According to hybrid DFT (HSE06), an O vacancy (charge +1; the missing O was bonded to 2 Ga and 1 Zn; nearest metals Ga at 1.7 Å, Ga at 1.9 Å, Zn at 2.3 Å, Ga at 3.6 Å and In at 3.8 Å) in low-density a-InGaZnO4 (ρ = 4.75 g/cm³) (remark: not checked against measurements; a learned potential made the glass) has an energy relative to the mean of the two neighbouring charge states (positive if this form is never stable) of 0.82 eV.